Simulation summary

HSE06 on r2SCAN geometries gives a Ga atom (bonded to 4 O; 3.97 Å from the defect) (the lower in coupling of 2 such) at interstitial H (charge -1; as H on metal; nearest metals Zn at 1.6 Å, In at 1.8 Å, Ga at 2.5 Å, Zn at 3.0 Å and In at 3.2 Å) in a-InGaZnO4 cooled at a rate of 270 × 10¹² K/s (remark: such values missed their lab check; a learned potential made the glass; usually not the lowest form at this charge) a quadrupole coupling C_Q of ⁷¹Ga of -17.7 MHz.